gaseous Al(C5Me5)⁺, doublet, cation of: (pentamethylcyclopentadienyl)aluminium
functional: ωB97X-D3(BJ)
zero-point energy EZP: 6.119 eV

two-atom system of uncharged Ga and Pt in free space, lowest electronic state found, relative to the separate atoms
functional: scalar-relativistic PBE0
remark: not checked against measurements; lacks spin-orbit coupling, which matters here
interatomic potential at 1 Å: 185.0 eV
interatomic potential at 1.1 Å: 116.4 eV
interatomic potential at 1.2 Å: 72.15 eV
interatomic potential at 1.3 Å: 44.09 eV
interatomic potential at 1.4 Å: 26.17 eV
interatomic potential at 1.5 Å: 14.71 eV

Ge dangling bond with mixed back-bonding (two Si, one Ge) near SiO2-covered relaxed Si0.5Ge0.5(001), 0.5 Å into the Si0.5Ge0.5 from interface 2, total charge 0, reaction: Ge• + H2 → Ge-H + H
functional: HSE06 + transition-state theory with a kT/h prefactor
remark: one path at one site in one model; the released atom ends up bonded, not free; this method missed its lab check
log10 of the forward rate constant (s⁻¹) from the ZPE-corrected barrier at 125 °C: -4.7
log10 of the forward rate constant (s⁻¹) from the ZPE-corrected barrier at 400 °C: 2.8

reaction HCl* → Cl* + H* on Co/Si-terminated CoSi(100) precovered with 8.5 Cl per nm², 1.17 nm² cell
functional: rev-vdW-DF2
remark: the surface itself rearranges
dTS(Cl-H), breaking bond: 1.56 angstrom
abs(ν_imag) at the TS, rigid slab: 648 cm⁻¹
Bader charge on the adsorbate in the transition state (net): -0.23 e
zero-point energy contribution to the forward activation barrier: -0.07 eV

In-Ga-Zn oxide (amorphous, 5:1:6 metal atomic ratio), O atom (of a hydroxyl; neighbours In at 2.15 Å (which has 5 O), In at 2.20 Å (6 O), Zn at 2.27 Å (5 O); H at 0.973 Å; 0.97 Å from the defect) at interstitial H (charge +1; as a hydroxyl; nearest metals Zn at 2.3 Å, In at 2.4 Å, In at 2.5 Å, Zn at 2.6 Å and In at 3.0 Å), 1 eV broadening, energy scale calibrated to ZnO's measured peak
functional: LAK with a full core hole on r²SCAN geometries
remark: such values missed their lab check; a learned potential made the glass
O K-edge onset energy (σ = 0.25 Mb): 533.64 eV
E_centroid (O K-edge XAS, 528–548 eV): 539.14 eV
O K-edge XAS peak position (1st of 2 peaks): 536.4 eV
energy position of oxygen K-edge XANES peak 2 of 2: 538.9 eV

gas-phase reaction PtMe2(cod) + NH3 → PtMe(NH2)(cod) + CH4, cod: 1,5-cyclooctadiene
functional: ωB97M-V//PBE0-D3(BJ)
remark: not checked against measurements
ΔH(298 K) of reaction: -13.1 kJ/mol
ΔG (298 K, 1 bar): -10 kJ/mol
ΔG (500 K, 1 bar): -9 kJ/mol
ΔG (700 K, 1 bar): -7 kJ/mol

bare Mo(110), ordered monolayer of the thiol C18H38S (R-SH → RS* + ½ H2, R = octadecyl)
functional: BEEF-vdW on rev-vdW-DF2 geometries
remark: this kind of calculation missed its lab check
grafting density giving the lowest per-molecule energy (of 3.58, 4.09 and 4.77): 3.58 molecules/nm²

the reaction IrCp(CO)2(g) + 5/2 N2H4(g) → Ir(s) + 5 HCN(g) + 2 CO(g) + 5 H2(g)
functional: ωB97M-V with measured sublimation enthalpies
remark: this method missed its lab check
reaction enthalpy at 298 K: 4.39 eV

the gas-phase reaction InMe2(StBu) → InMe2(SH) + Me2C=CH2
functional: transition-state theory on PBE0-D3(BJ)
remark: not checked against measurements
log10 of the high-pressure-limit rate constant in s⁻¹ at 200 °C: -10.5
log10 of the high-pressure-limit rate constant in s⁻¹ at 300 °C: -6.0
log10 of the high-pressure-limit rate constant in s⁻¹ at 400 °C: -2.9

electron-impact ion-pair formation from gas-phase TiF2(NH3) producing TiF2⁻ and NH3⁺
functional: CCSD(T)//ωB97X-D3(BJ)
remark: not checked against measurements
thermochemical onset at 0 K: 10.29 eV

cyclo[CCH(O)CH2CH2CCHCH2CH2](ads) + O(ads) → cyclo[CCH(O)CH2CH2CCHCH2CH](ads) + OH(ads) on Rh(111)
functional: harmonic transition-state theory on RPBE//rev-vdW-DF2
remark: only an estimate, as no saddle converged
log10 of the forward rate constant in s⁻¹ at 200 °C, per site at unit coverages: 2.5
log10 of the forward rate constant in s⁻¹ at 300 °C, per site at unit coverages: 4.4
log10 of the forward rate constant in s⁻¹ at 400 °C, per site at unit coverages: 5.7
log10 of the reverse rate constant in s⁻¹ at 300 °C, per site at unit coverages: 3.5

bare copper(111), reaction Zr(NMe2)4 → C8H23N4Zr* + H* (by C-H scission; Zr(NMe2)4 = tetrakis(dimethylamido)zirconium) at a full inhibitor layer of butanethiol (bound by BuSH → C4H9S* + ½ H2; 6.1 per nm²), 1.48 nm² cell, gas at 10 Pa
functional: transition-state theory on optB88-vdW//r²SCAN+rVV10
remark: not checked against measurements; a surface atom is drawn up, over an unknown barrier; from a constrained structure, not a true saddle; with estimated vibrations
Arrhenius activation energy of the surface reaction starting from the adsorbed state at 250 °C: 2.86 eV
log10(k/s⁻¹) from the adsorbed state at 250 °C: -16.8
log10 of the reactive sticking coefficient at 250 °C: -30.3

amorphous Al2O3 with 7.2 OH per nm², reaction [C2H3O2]* + MoCl5 → Cl* + [C2H3O2]MoCl4* at a full inhibitor layer of acetic acid (bound by AcOH + OH* → C2H3O2* + H2O; 5.4 per nm²), 1.11 nm² cell, gas at 10 Pa
functional: transition-state theory on r²SCAN+rVV10
remark: not checked against measurements; an unconfirmed saddle; one patch of a glass that a learned potential made; other bonds change too; the product can fall back, so it assumes a further step that takes 1 s; the reference layer relaxed to a lower form; the slab has a lower form; with estimated vibrations
log10 of the net rate per site in s⁻¹ at 250 °C, ignoring competing reactions: -14.1
log10 of the net rate per site in s⁻¹ at 400 °C, ignoring competing reactions: -14.4
log10 of the net rate per site in s⁻¹ at 550 °C, ignoring competing reactions: -14.6

bare TiN(100) versus amorphous Si3N4 with 4.3 NH2 and 4.3 NH per nm², initial uptake of bis(cyclopentadienyl)ruthenium after the inhibitor 3-hexyne (100 Pa; a full layer wherever it stays), precursor at 10 Pa
functional: transition-state theory on optB88-vdW//r²SCAN+rVV10 (no better than guessing on published processes)
remark: r2SCAN+rVV10 missed its lab check on sticking probabilities; first steps on ideal surfaces, not a film's selectivity; one patch of a glass that a learned potential made; the slab has a lower form; this approach missed its lab check on selectivity; uptake on TiN(100) is rough
log₁₀ of the uptake selectivity ratio, TiN(100) over Si3N4, at 150 °C: -7.3
log₁₀ of the uptake selectivity ratio, TiN(100) over Si3N4, at 250 °C: -5.7
log₁₀ of the uptake selectivity ratio, TiN(100) over Si3N4, at 350 °C: -4.6

an isolated pair of neutral Ta and Re atoms, lowest electronic state found, the interaction energy over the bare nuclei's repulsion
functional: scalar-relativistic r²SCAN
remark: not checked against measurements
screening function φ(1 Å): 0.00333

surface reaction SiBr3N(CH3)2* → N(CH3)2* + SiBr3* on the Si termination of TiSi(210) indexed with b < c < a
functional: optB88-vdW//rev-vdW-DF2
remark: not checked against measurements
reaction energy with each species adsorbed separately: -1.13 eV

TS2 for cleavage of the Ga–N bond of the GaN model cluster Ga(OH)2(H2O)-NH2 by H3PO4 in water, 3 further explicit waters, etchant at 1 mol/L, a path on which the metal first binds the new group; at this point: Ga-N breaks
functional: B3LYP-D4/C-PCM
Ga-N bond distance (bond to the leaving group): 2.948 angstrom
imaginary-mode frequency νi (magnitude): 146 cm⁻¹

low-density non-crystalline InGaZnO4 (mass density 5.53 g/cm³), Ga atom (bonded to 4 O; 3.05 Å from the defect) at an O vacancy (charge +2; the missing O was bonded to 2 In and 1 Ga; nearest metals In at 2.4 Å, In at 2.5 Å, Ga at 2.9 Å, Ga at 3.0 Å and Zn at 3.1 Å)
functional: DFT (r2SCAN)
remark: not checked against measurements; a learned potential made the glass; without the cell's charged background, about 0.2 eV higher per unit of positive charge; with the core hole its sign may differ
initial-state chemical shift of the Ga 1s binding energy from its mean in the defect-free film: -0.01 eV
change in the atom's initial-state Ga 1s binding energy on introducing the defect: 0.04 eV

two-atom system of uncharged Mn and Cs in free space, lowest electronic state found, classical scattering by the repulsive part of the potential, by centre-of-mass energy
functional: scalar-relativistic CCSD(T)
remark: not checked against measurements; less sure, as one determinant describes the pair poorly
momentum transfer cross-section σmt at a collision energy of 100 eV: 4.56 Å²
momentum transfer cross-section σmt at a collision energy of 300 eV: 2.82 Å²
momentum transfer cross-section σmt at a collision energy of 1000 eV: 1.51 Å²
momentum transfer cross-section σmt at a collision energy of 3000 eV: 0.793 Å²

W2CoB2 (#71)
functional: RPBE
remark: not checked against measurements
ρλ along the a axis at constant λ: 10.9 ×10⁻¹⁶ Ω m²
ρ₀λ product along b (constant mean free path approximation): 8.87 ×10⁻¹⁶ Ω m²
(ρ₀λ)_c, constant mean free path: 15.4 ×10⁻¹⁶ Ω m²
orientation-averaged ρ₀λ figure of merit in the constant-mean-free-path approximation: 11.1 ×10⁻¹⁶ Ω m²

non-defect Al-O bond near the interface of a-InGa3Zn2O8 covered by a-Al2O3, 1.9 Å into the amorphous Al2O3 from interface 1, total charge 0, reaction: Al-O + H2 → Al-H + H-O
functional: hybrid DFT (HSE06)
remark: one path at one site in one model; not checked against measurements
forward barrier height: 0.84 eV
backward barrier: 0.12 eV
total-energy change from initial to final state: 0.73 eV

H-terminated Ge(100)-(2×1) (one H per dimer atom), etch step (*Ge)2(*GeH)GeH + H2(g) → (*Ge)(*GeH)GeH2 + *GeH (H2 breaking the Ge-Ge back bond), 1.28 nm² cell
functional: HSE06-D3(BJ)//r²SCAN+rVV10
remark: r2SCAN+rVV10 missed its lab check on barriers
ΔE‡ relative to the adsorbed reactants: 2.63 eV
relative TS energy (separated reactants = 0): 2.55 eV
backward barrier: 1.80 eV
overall activation barrier ΔE‡ (largest uphill difference between any state and a subsequent one): 2.63 eV

the reaction Ru(Me-amd)2(CO)2* → Ru(Me-amd)(CO)2* + Me-amd* on Ru(0001), Me-amd: N,N'-dimethylacetamidinate
functional: harmonic transition-state theory on r²SCAN+rVV10//rev-vdW-DF2
remark: the same calculation in rev-vdW-DF2 missed its lab check on barriers; DFT didn't follow the whole path
log10(k1/s⁻¹), forward step, T = 200 °C: 11.6
log10(k1/s⁻¹), forward step, T = 300 °C: 11.9
log10(k1/s⁻¹), forward step, T = 400 °C: 12.1
log10 of the reverse rate constant in s⁻¹ at 300 °C, per site at unit coverages: -3.8
log10 of the fraction of gas-phase collisions with the surface that lead to reaction at 300 °C: 0.0

two-atom system of uncharged As and Pb in free space, lowest electronic state found, the interaction energy over the bare nuclei's repulsion
functional: scalar-relativistic r²SCAN
remark: not checked against measurements
screening function φ(0.8 Å): 0.0124
screening function φ(0.9 Å): 0.00856
screening function φ(1 Å): 0.00589